DFT results

We ran RPBE//rev-vdW-DF2 on CH3 adsorbed on the O-precovered Al-terminated θ-CuAl2(001) surface (10.9 O atoms/nm²) (A = 1.46 nm²) (remark: the same calculation in rev-vdW-DF2 missed its lab check on clean surfaces; the surface itself rearranges; an adsorbed state may be short-lived; the layer has a lower arrangement that the search missed; may include a further rebuilding of the surface) and found that its adsorption energy (negative if bound) is -2.22 eV and its change in adsorption energy from the clean surface (positive if weaker) is -0.27 eV. We ran rev-vdW-DF2//r2SCAN+rVV10 on W(NtBu)2(NMe2)2 adsorbed on Si(100)-(2×1), with one Cl on each dimer atom (0.42 intact molecules per nm²) (remark: not checked against measurements; the gap nearly closes, so it's sensitive to the cell and method) and found that its adsorption energy (negative if bound) is -0.53 eV. We ran RPBE//rev-vdW-DF2 on NH3(ads) on CH2CHCH2-precovered Rh(111) with a CH2CHCH2 areal density of 3.0 × 10^14 cm⁻² (A = 1.01 nm²) (remark: the same calculation in rev-vdW-DF2 missed its lab check on clean surfaces) and found that its adsorption energy (negative if bound) is -0.04 eV and its change in adsorption energy from the clean surface (positive if weaker) is 0.55 eV. When Al(Me-amd)(CH3)2 adsorbed on Ru(0001) (Me-amd: N,N'-dimethylacetamidinate) is calculated with r2SCAN+rVV10//rev-vdW-DF2 (remark: the same calculation in rev-vdW-DF2 missed its lab check; a bond is so stretched that an adsorbate may be little more than its pieces; some starts fell apart, so it may be short-lived), the adsorption energy (negative if bound) is -3.17 eV and the formation energy (against Al(s), CH4(g), NH3(g) and H2(g)) is 2.08 eV. When BCl3 adsorbed on hydroxylated monoclinic HfO2(001), with 7.6 bridging OH per nm² (coverage 0.95 per nm², intact) is calculated with r2SCAN+rVV10 (remark: not checked against measurements), the adsorption energy (negative if bound) is -2.03 eV. When MoO2Cl2 adsorbed on the (110) facet of Mo5Si3 with Si as the terminating layer is calculated with RPBE//rev-vdW-DF2 (remark: the same calculation in rev-vdW-DF2 missed its lab check), the adsorption energy (negative if bound) is -0.70 eV and the formation energy (against Mo(s), HCl(g), H2O(g) and H2(g)) is -1.44 eV. When Mo(CH2CHCH2)Cp(CO)2 adsorbed on Mo(110) precovered with 4.6 O per nm² (A = 1.75 nm²) is calculated with optB88-vdW//rev-vdW-DF2 (remark: the same calculation in rev-vdW-DF2 missed its lab check on clean surfaces), the adsorption energy (negative if bound) is -4.32 eV. We ran RPBE//rev-vdW-DF2 on MoF6 adsorbed on the (110) facet of Mo3Si with Si as the terminating layer (remark: the same calculation in rev-vdW-DF2 missed its lab check) and found that its adsorption energy (negative if bound) is -1.26 eV and its formation energy (against Mo(s), HF(g) and H2(g)) is -2.40 eV.